Calculated properties

At the r2SCAN meta-GGA level, ordered Ba0.5Sr0.5Mg2Ti2O7 [Cm, #8] shows an atomic volume of 11.5 Å³/atom.

According to HSE06 hybrid DFT, RbTlO [C2/m, #12] has an atomic volume of 26.2 Å³/atom.

At the HISS level, LiAgPbMnCl6 [R3, #146] shows an atomic volume of 25.4 Å³/atom.

At the MACE-MPA-0 (machine-learned potential) level, MgLaPt [P4/nmm] shows an atomic volume of 23.6 Å³/atom.